Crystal & System & Method & Remark & Defect-induced shift in the Hf 4f binding energy of the same atom [eV] \\
\hline
bilayer of a-HfO$_{2}$ on top of a-In$_{2}$O$_{3}$ & Hf atom (bonded to 6 O at 1.94 to 2.22 Å; 2.4 Å from the defect's centre; 0.7 Å into the amorphous HfO2 from the interface) at an O vacancy (charge +2; 1.3 Å into the amorphous In2O3 from the interface) in a stack & HSE06 ΔSCF & atoms' shifts narrowly missed their lab check; one small model of the interface; includes a wider rearrangement of the stack; the frozen core made Hf's shifts 21% too large in test molecules & 0.09 \\